Calculated properties

Task: estimate the r2SCAN meta-GGA result for Ca on Ga's site next to F on N's site in wurtzite GaN (space group P63mc) (charge +1, Cs symmetry, local vibrational mode: the only one, mainly a stretch of Ca-F, in a phonon gap) (remark: its lab check passed, but had no case like this).
Answer: isotope shift of the harmonic wavenumber (⁴⁴Ca in place of ⁴⁰Ca at a Ca 2.21 Å from the defect's F) -5.6 cm-1